Calculated properties

tetragonal Zr4Ag3 (I4/mmm)
functional: PET-MAD-S 1.6 (machine-learned potential)
remark: without LO-TO splitting
top optical phonon: 200 cm⁻¹

orthorhombic Mn3Ga2Al (Cmmm), neutral manganese vacancy (next to 4 Al, 4 Ga and 4 Mn), 36-atom simulation cell, with respect to the elemental phases
functional: MACE-MPA-0 (machine-learned potential)
remark: doubtful: it relaxed to a cell whose proportions differ from the given one's by over 8%
defect formation energy: 0.78 eV